Calculated properties

According to r2SCAN+rVV10, Si<sub>0.5</sub>Ge<sub>0.5</sub>(100) with the buckled-dimer p(2×2) reconstruction, originally bare, with an adsorbed H density of 3.3 atoms nm⁻² (1.23 nm² cell) (remark: one random arrangement of the alloy) has a pre-modification mean Bader charge of surface Si that becomes bonded to 1 added H of 0.03 e, a post-modification mean Bader charge of surface Si bound to 1 added H of 0.85 e, an average length of intact back bonds to Ge and Si before modification, for surface Si that bonds to 1 added H of 2.381 Å and a mean back-bond length after the modification step for surface silicon bearing 1 added H (intact bonds to germanium and silicon only) of 2.400 Å. At the r2SCAN+rVV10 level, Si(111) bearing one H per top Si atom, following adsorption of 5.2 HF per nm² (1.15 nm² cell) (remark: a rebuilt layer, which a real surface needn't reach) shows a pre-modification mean Bader charge of surface Si that becomes bonded to 1 added H of 0.45 e. According to r2SCAN+rVV10, bare TiO<sub>2</sub>-terminated tetragonal SrTiO<sub>3</sub>(001) after adsorption of 2.5 HCl per nm² (1.21 nm² cell) has a pre-modification mean Bader charge of surface O that becomes bonded to 1 added H of -1.25 e, a post-modification mean Bader charge of surface O bound to 1 added H of -1.30 e, a mean length of the intact back bonds to Sr, Ti before the modification (surface O bonded to 1 H of the added atoms) of 2.312 Å and a mean length of the intact back bonds to Sr, Ti after the modification (surface O bonded to 1 H of the added atoms) of 2.558 Å. According to r2SCAN+rVV10, Ge(100)-(2×1) with one OH and one H on each dimer, all OH on the same side of the dimer row, after replacing 0.8 OH per nm² by Cl (1.28 nm² cell) has a pre-modification mean Bader charge of surface Ge that becomes bonded to 1 added Cl of 0.65 e, a post-modification mean Bader charge of surface Ge bound to 1 added Cl of 0.45 e, a d<sub>bb</sub>(Ge–Ge), mean over intact back bonds, before modification, surface Ge bonded to 1 added Cl of 2.469 Å and a mean Ge–Ge back-bond length after modification, intact back bonds of surface Ge bonded to 1 added Cl of 2.467 Å.